With r²SCAN+rVV10, we obtain for HoTiO3Cl (C2/m) a ρ_calc of 5.64 g/cc and an energy above the convex hull of competing phases of -20 meV per atom. With a photovoltaic cell's simulation (drift-diffusion, with HSE06's gap and AMSET on r²SCAN's bands), we obtain for ZnMg2P2 (P3m1) a ηPV (638 nm laser illumination) of 0.00 %. With G0W0@r²SCAN (with r²SCAN's spin-orbit coupling added), we obtain for Al2MgGeN4 (I-42m) a smallest vertical gap minus band gap by single-shot GW including spin-orbit effects of 0.00 eV. Calculations on Mn4As3 (C2/m) with DFT (r2SCAN) yield an E_f of -0.41 eV/atom.